First-principles data

r2SCAN+rVV10 gives a Cd substitutional on Mo in 2H-molybdenum(IV) selenide (remark: the spin is unsure) a number of unpaired electrons (q = +1) of 1 and a local magnetic moment on the Cd atom in charge state +1, within its PAW sphere of 0.02 μ_B. r²SCAN gives a Sb substitutional on Al in cubic Ga7AlAs8 (F-43m, cubic) (an ordered alloy) a number of unpaired electrons (q = +2) of 0.0, a number of unpaired electrons (q = +1) of 1, a number of unpaired electrons (q = 0) of 0.0 and a local magnetic moment on the Sb atom in charge state +1, within its PAW sphere of 0.09 μ_B. r²SCAN predicts that a Pt substitutional on In in cubic InAl3As4 (P-43m, cubic) (an ordered alloy) (remark: the spin is unsure) has a number of unpaired electrons (q = +2) of 1, a number of unpaired electrons (q = -2) of 1, a number of unpaired electrons (q = -3) of 0.0, a local magnetic moment on the Pt atom in charge state +2, within its PAW sphere of 0.25 μ_B and a local magnetic moment on the Pt atom in charge state -2, within its PAW sphere of 0.38 μ_B. r2SCAN+rVV10 gives interstitial Ta in GaAlSb2 (P-4m2) (an ordered alloy) (remark: the spin is unsure; a lower state may be missing) a number of unpaired electrons (q = +2) of 3, a number of unpaired electrons (q = +1) of 2, a number of unpaired electrons (q = 0) of 1, a local magnetic moment on the Ta atom in charge state +2, within its PAW sphere of 1.43 μ_B, a local magnetic moment on the Ta atom in charge state +1, within its PAW sphere of 0.98 μ_B and a local magnetic moment on the Ta atom in charge state 0, within its PAW sphere of 0.53 μ_B. r²SCAN gives interstitial Pt in zinc-blende ZnS (F-43m) (remark: the spin is unsure; a lower state may be missing) a number of unpaired electrons (q = +2) of 0.0, a number of unpaired electrons (q = +1) of 1, a number of unpaired electrons (q = 0) of 0.0 and a local magnetic moment on the Pt atom in charge state +1, within its PAW sphere of 0.38 μ_B. r²SCAN gives a Ta substitutional on Al in rhombohedral lanthanum aluminium oxide (R-3c, rhombohedral) (remark: the spin is unsure) a number of unpaired electrons (q = +2) of 0.0 and a number of unpaired electrons (q = +1) of 1. r²SCAN gives Ir on Si's site in Si2CN4 (Aea2) (remark: the spin is unsure) a number of unpaired electrons (q = +2) of 1, a number of unpaired electrons (q = +1) of 0.0, a number of unpaired electrons (q = 0) of 1, a number of unpaired electrons (q = -1) of 0.0, a number of unpaired electrons (q = -2) of 1 and a number of unpaired electrons (q = -3) of 0.0. r²SCAN predicts that a Bi substitutional on Zr in orthorhombic perovskite lead(II) zirconate (Pbam, orthorhombic) has a number of unpaired electrons (q = 0) of 1, a number of unpaired electrons (q = -1) of 0.0 and a number of unpaired electrons (q = -3) of 0.0. r²SCAN predicts that a Pd substitutional on Zn in cubic Zn4SeS3 (P-43m, cubic) (an ordered alloy) (remark: the spin is unsure) has a number of unpaired electrons (q = 0) of 2, a number of unpaired electrons (q = -1) of 1, a number of unpaired electrons (q = -2) of 0.0, a local magnetic moment on the Pd atom in charge state 0, within its PAW sphere of 0.95 μ_B and a local magnetic moment on the Pd atom in charge state -1, within its PAW sphere of 0.57 μ_B. r²SCAN gives a Re substitutional on Ga in cubic GaAl3P4 (P-43m, cubic) (an ordered alloy) (remark: the spin is unsure) a number of unpaired electrons (q = +2) of 2, a number of unpaired electrons (q = +1) of 1, a number of unpaired electrons (q = 0) of 0.0, a number of unpaired electrons (q = -1) of 1, a local magnetic moment on the Re atom in charge state +2, within its PAW sphere of 1.37 μ_B and a local magnetic moment on the Re atom in charge state +1, within its PAW sphere of 0.72 μ_B. r²SCAN predicts that a Ti substitutional on Zn in cubic MgZn3Se4 (P-43m, cubic) (an ordered alloy) (remark: the spin is unsure) has a number of unpaired electrons (q = +2) of 0.0, a number of unpaired electrons (q = +1) of 1, a number of unpaired electrons (q = 0) of 2, a local magnetic moment on the Ti atom in charge state +1, within its PAW sphere of 0.92 μ_B and a local magnetic moment on the Ti atom in charge state 0, within its PAW sphere of 1.63 μ_B. r²SCAN predicts that an As substitutional on Se in cubic MgZn7Se8 (F-43m, cubic) (an ordered alloy, on the 16e site with 4 Zn neighbours at a mean 2.47 Å) has a number of unpaired electrons (q = +1) of 0.0, a number of unpaired electrons (q = 0) of 1, a number of unpaired electrons (q = -1) of 0.0 and a local magnetic moment on the As atom in charge state 0, within its PAW sphere of 0.21 μ_B. r²SCAN predicts that a Ba substitutional on Al in monoclinic GaAl7N8 (Cm, monoclinic) (an ordered alloy, on the 2a site with 4 N neighbours at a mean 1.90 Å) has a number of unpaired electrons (q = 0) of 1 and a number of unpaired electrons (q = -1) of 0.0. r²SCAN predicts that Ni in an interstitial position in monoclinic Al7BN8 (Cm, monoclinic) (an ordered alloy) (remark: a lower state may be missing) has a number of unpaired electrons (q = +4) of 0.0, a number of unpaired electrons (q = +2) of 2, a number of unpaired electrons (q = +1) of 1, a number of unpaired electrons (q = 0) of 0.0, a number of unpaired electrons (q = -1) of 1 and a number of unpaired electrons (q = -2) of 0.0. r²SCAN predicts that Ta in an interstitial position in magnesium aluminium oxide spinel (Fd-3m, cubic) (remark: the spin is unsure; a lower state may be missing) has a number of unpaired electrons (q = +5) of 0.0, a number of unpaired electrons (q = +4) of 1, a number of unpaired electrons (q = +3) of 2, a number of unpaired electrons (q = +2) of 3, a number of unpaired electrons (q = +1) of 2 and a number of unpaired electrons (q = 0) of 1. r²SCAN gives a Si substitutional on O in C-type lanthanum sesquioxide a number of unpaired electrons (q = +6) of 0.0, a number of unpaired electrons (q = +5) of 1, a number of unpaired electrons (q = +4) of 0.0, a number of unpaired electrons (q = +3) of 1, a number of unpaired electrons (q = +2) of 0.0 and a number of unpaired electrons (q = 0) of 0.0. r²SCAN gives Pd on Zr's site in HfZrO4 (P-1) (an ordered alloy) (remark: the spin is unsure) a number of unpaired electrons (q = 0) of 0.0, a number of unpaired electrons (q = -1) of 1, a number of unpaired electrons (q = -2) of 0.0, a number of unpaired electrons (q = -3) of 1, a number of unpaired electrons (q = -4) of 0.0 and a local magnetic moment on the Pd atom in charge state -1, within its PAW sphere of 0.64 μ_B.